Computed values

α-Al₂O₃ (space group R3̄c, rhombohedral), nickel at an interstitial site (Niᵢ), charge +3, spin 1/2, about Ci symmetry, nucleus: O with 4 Al at 1.89 to 2.09 Å and 1 Ni at 1.98 Å, 1.98 Å from the atom with the most spin, mean of 2 alike by HSE06 → Fermi contact hyperfine coupling a_iso of ¹⁷O -49.4 MHz, electron–nuclear dipolar coupling constant T for ¹⁷O (A∥ = A_iso + 2T) -20.1 MHz, e²qQ/h for ¹⁷O 2.39 MHz, nuclear quadrupole coupling asymmetry η 0.56, net unpaired spin inside the atomic Voronoi polyhedron 0.107 electrons, s contribution to the site's PAW-sphere spin magnetisation 0.006 electrons
the reaction Si3H8* → SiH3SiHSiH3* + H* on Si-terminated TaSi2(10-12) precovered with 11.8 Si per nm², 1.53 nm² cell by rev-vdW-DF2 → Si–H distance in the transition state, breaking bond 1.72 Å, imaginary frequency of the transition state (magnitude, rigid slab) 256 cm⁻¹, net charge on the adsorbate at the saddle point (Bader partitioning) -0.31 e, zero-point vibrational energy correction to the forward reaction barrier -0.07 eV
a-In–Ga–Zn–O with cation ratio In:Ga:Zn = 2:3:1, O atom (bonded to 1 In and 2 Ga; 2.33 Å from the defect) at an O vacancy with one H 2.9 Å away (charge -1; as H on metal; the missing O was bonded to 1 In and 2 Ga; the metals nearest to the vacant site are Ga at 1.4 Å, Ga at 1.6 Å, In at 2.2 Å, Ga at 2.8 Å and Ga at 3.5 Å) by LAK on r²SCAN geometries (remark: such values missed their lab check; a learned potential made the glass; metals trap two of the electrons, and in HSE06 such forms are almost never as stable as charge +1) → ¹⁷O quadrupolar coupling constant C_Q 5.52 MHz
a single Mo adatom on Al(111) under 3% of biaxial compression by transition-state theory on r²SCAN+rVV10 (remark: not checked against measurements; the adatom is metastable, as it's lower once it enters or rearranges the surface; functionals disagree on its spin; the prefactor is assumed, and may be tenfold off) → single-path hopping rate in the most favorable direction at 25 °C 2.6e+08 s⁻¹, single-path hopping rate in the most favorable direction at 100 °C 2.5e+09 s⁻¹, single-path hopping rate in the most favorable direction at 250 °C 3.5e+10 s⁻¹, single-path hopping rate in the most favorable direction at 400 °C 1.6e+11 s⁻¹
GaN, fluorine–vacancy complex (Fᵢ–Vac_Ga), total magnetization (μB): 1 for q = +1, 2 for q = 0 by r2SCAN (remark: the spin is unsure; may be a broken-symmetry spin state; the same atoms are lower as another defect; such values missed their lab check) → emission bandwidth at 0 K for electron capture by a center of charge +1 0.32 eV
bare hexagonal La2O3(0001), ordered monolayer of the phosphonic acid C18H39O3P (R-PO(OH)2 → RPO3H* + H*, R = octadecyl, H* on a surface anion), 2.99 molecules per nm², 2 per cell by BEEF-vdW on rev-vdW-DF2 geometries (remark: this kind of calculation missed its lab check; such changes were mostly too negative; protons moved, so the layer isn't quite the equation's product; includes a rearrangement of the surface) → coating-induced work function change Δφ from the vacuum level shift under flat-band conditions -0.40 eV
monoclinic BiSbTe₃ (space group P2/m, monoclinic), copper substitutional on antimony (Cu_Sb), chemically ordered alloy by DD-RSH-CAM → shortest Cu–Te bond length, q = -2 2.61 Å, off-center distance of the Cu dopant, charge state -2 1.21 Å
CaTiO₃ in the perovskite structure with 2 Bi and 2 Sc substituting for Ca and Ti, respectively, per 8 f.u., one SQS supercell relaxed to zero stress, P1 symmetry, pseudocubic a ≤ b ≤ c by PBEsol on r²SCAN+rVV10 geometries (remark: not checked against measurements) → average a-axis dynamical effective charge of oxygen -2.98 e, mean Born effective charge Z*_bb of O -2.92 e, average Born effective charge of O along the c axis -2.95 e
Ge(100)-(2×1), with one Br on each dimer atom, etch step (*Ge)2(*GeBr)GeBr + MeOH(g) → (*Ge)2(*GeBr)Ge(OCH3) + HBr(g) (MeOH replacing Br), 1.28 nm² cell by HSE06-D3(BJ)//r²SCAN+rVV10 with a CCSD(T) cluster correction (remark: r2SCAN+rVV10 missed its lab check on barriers; the saddle may be that of another motion) → E_act (adsorbed reactants → TS) 1.09 eV, energy of the transition state with respect to the infinitely separated reactants 0.88 eV, E_a,rev (from adsorbed products) 0.47 eV, overall E_a (max. rise from any state to a later one, incl. desorption) 1.09 eV
CH₂NH₂(ads) → CHNH₂(ads) + H(ads) on the Pt(111) surface by r²SCAN+rVV10//rev-vdW-DF2 (remark: the same calculation in rev-vdW-DF2 missed its lab check) → energy barrier for the surface reaction from the adsorbed initial state 0.73 eV
amorphous In-Ga-Zn oxide (In:Ga:Zn = 5:1:3), O atom (bonded to 2 In and 1 Ga; 3.09 Å from the defect) at an O vacancy (charge 0; the missing O was bonded to 2 In and 2 Zn; nearest metals Zn at 1.6 Å, Zn at 1.7 Å, In at 2.0 Å, In at 2.3 Å and Ga at 3.3 Å) by r2SCAN (remark: such values missed their lab check; a learned potential made the glass; the structure isn't a minimum in HSE06) → ¹⁷O quadrupolar coupling constant C_Q 2.74 MHz, asymmetry parameter of the nuclear quadrupole interaction 0.20
amorphous ternary oxide containing indium and zinc in a mole ratio of 5 to 1, O atom (of a hydroxyl; neighbours In at 2.24 Å (which has 6 O), In at 2.27 Å (6 O), In at 2.33 Å (6 O); H at 1.007 Å; 1.01 Å from the defect) at interstitial H (charge +1; as a hydroxyl; nearest metals Zn at 2.2 Å, In at 2.5 Å, In at 2.5 Å, Zn at 2.7 Å and In at 2.8 Å), broadening = 1 eV, energy calibrated to expt. ZnO peak by LAK with a full core hole on r²SCAN geometries (remark: such values missed their lab check; a learned potential made the glass) → X-ray absorption onset E_onset at the O K edge (0.25 Mb criterion) 533.27 eV, centre of gravity of the oxygen K-edge X-ray absorption spectrum over 528–548 eV 539.01 eV, energy of the 1st of 3 peaks in the oxygen K-edge X-ray absorption spectrum 535.2 eV, energy position of oxygen K-edge XANES peak 2 of 3 537.6 eV, position of the 3rd of 3 oxygen K-edge X-ray absorption peaks 539.7 eV